Calculated properties

formula & system & functional & remark & result \\
\hline
orthorhombic (Pca2_1) Hf$_{0.5}$Zr$_{0.5}$O$_2$(001) ferroelectric capacitor with Ti-terminated TiN(111) electrodes at zero bias & 8 cation planes thick, ordered alloy, rock-salt TiN strained to fit the film, abrupt single-domain model, polarization counted from cubic fluorite, with 1/6 O added for each outermost cation at its top interface & RPBE on r2SCAN+rVV10 geometries & not checked against measurements & up-polarity energy with respect to down polarity -0.07 J m⁻² \\
a shorted capacitor of polar (Pca21) Hf0.5Zr0.5O2 (001) between W(110) electrodes & 8 cation planes thick, ordered alloy, bcc W strained to fit the film, abrupt single-domain model, polarization counted from cubic fluorite, with 1/6 O added for each outermost cation at its top interface & PBEsol with a finer k-mesh on r2SCAN+rVV10 geometries & not checked against measurements & up-polarity energy with respect to down polarity -0.07 J m⁻² \\
ferroelectric t-PbTiO$_3$(001) (P4mm) between (001)-oriented platinum plates with no voltage across them & 17 cation planes thick, ending in PbO, fcc Pt strained to fit the film, single domain, with Ba in place of all the outermost cations at its top interface & PBEsol on r2SCAN+rVV10 geometries & not checked against measurements; an interface reacted & up-polarity energy with respect to down polarity 0.05 J m⁻² \\
a shorted capacitor of tetragonal (P4mm) BaTiO3 (001) between TiN(001) electrodes & 16 cation planes thick, ending in TiO2 below and BaO above, rock-salt TiN strained to fit the film, abrupt single-domain model & RPBE on r2SCAN+rVV10 geometries & not checked against measurements; the electrode is strained by up to 6.1% & up-polarity energy with respect to down polarity 1.13 J m⁻² \\
Mo/o-Hf$_{0.5}$Zr$_{0.5}$O$_2$/Mo stack in short circuit ((001)-oriented Pca2_1 film, (110)-oriented metal) & 8 cation planes thick, ordered alloy, bcc Mo strained to fit the film, abrupt single-domain model, polarization counted from cubic fluorite, with W in place of all the outermost cations and 1 O added for each outermost cation at its top interface & PBEsol with a finer k-mesh on r2SCAN+rVV10 geometries & not checked against measurements & up-polarity energy with respect to down polarity -0.45 J m⁻² \\
shorted PbTiO$_3$ FeCAP (P4mm phase, (001) orientation) with SrO-terminated SrRuO$_3$(001) on both sides & 17 cation planes thick, ending in TiO2, cubic perovskite SrRuO3 strained to fit the film, abrupt single-domain model, with Hf in place of all the outermost cations at its top interface & PBEsol on r2SCAN+rVV10 geometries & not checked against measurements & up-polarity energy with respect to down polarity 0.38 J m⁻² \\
Ru/o-Hf$_{0.5}$Zr$_{0.5}$O$_2$/Ru stack in short circuit ((111)-oriented Pca2_1 film, (0001)-oriented metal) & 6 cation planes thick, ordered alloy, hcp Ru strained to fit the film, abrupt single-domain model, polarization counted from cubic fluorite, with W in place of all the outermost cations and 1 O added for each outermost cation at its top interface & spin-polarized r2SCAN+rVV10 on geometries relaxed without spin & not checked against measurements & up-polarity energy with respect to down polarity -0.35 J m⁻² \\
a shorted capacitor of tetragonal (P4mm) PbTiO3 (001) between Rh-ended RhAl(001) electrodes & 16 cation planes thick, ending in TiO2 below and PbO above, CsCl-type RhAl strained to fit the film, abrupt single-domain model & r2SCAN+rVV10 & not checked against measurements; the electrode is strained by up to 7.8% & up-polarity energy with respect to down polarity -0.74 J m⁻² \\
(001)-oriented ferroelectric KNbO$_3$ film (P4mm) sandwiched between short-circuited TiC(001) electrodes & 16 cation planes thick, ending in NbO2 below and KO above, rock-salt TiC strained to fit the film, abrupt single-domain model & RPBE on r2SCAN+rVV10 geometries & not checked against measurements; the electrode is strained by up to 8.1% & up-polarity energy with respect to down polarity -0.10 J m⁻² \\
a shorted capacitor of tetragonal (P4mm) PbTiO3 (001) between Pd(001) electrodes & 16 cation planes thick, ending in TiO2 below and PbO above, fcc Pd strained to fit the film, abrupt single-domain model & spin-polarized r2SCAN+rVV10 on geometries relaxed without spin & not checked against measurements & up-polarity energy with respect to down polarity -0.88 J m⁻² \\
parallel-plate capacitor of wurtzite-type Al$_{0.67}$Sc$_{0.33}$N(0001) with both Al(111) plates grounded & 8 cation planes thick, ordered alloy with zigzag chains of the rarer cation, fcc Al strained to fit the film, abrupt single-domain model, with 1 N removed and 1 O added for each outermost cation at its top interface & RPBE on r2SCAN+rVV10 geometries & not checked against measurements; an electrode reconstructed & up-polarity energy with respect to down polarity 0.54 J m⁻² \\
shorted BaTiO$_3$ FeCAP (P4mm phase, (001) orientation) with RuO$_2$-terminated SrRuO$_3$(001) on both sides & 17 cation planes thick, ending in BaO, cubic perovskite SrRuO3 strained to fit the film, abrupt single-domain model, with Pb in place of all the outermost cations at its top interface & r2SCAN+rVV10 & not checked against measurements & up-polarity energy with respect to down polarity 0.04 J m⁻²; top-electrode bias that makes the up and down polarization states degenerate, to first order -0.09 V \\
(001)-oriented ferroelectric PbTiO$_3$ film (P4mm) sandwiched between short-circuited TiN(001) electrodes & 16 cation planes thick, ending in TiO2 below and PbO above, rock-salt TiN strained to fit the film, abrupt single-domain model & r2SCAN+rVV10 & not checked against measurements; the electrode is strained by up to 8.1% & up-polarity energy with respect to down polarity 1.88 J m⁻² \\
parallel-plate capacitor of wurtzite-type Al$_{0.67}$Sc$_{0.33}$N(0001) with both Pt(111) plates grounded & 8 cation planes thick, ordered alloy with zigzag chains of the rarer cation, fcc Pt strained to fit the film, abrupt single-domain model, with 1/3 N removed for each outermost cation at its top interface & LDA on r2SCAN+rVV10 geometries & not checked against measurements & up-polarity energy with respect to down polarity 0.43 J m⁻² \\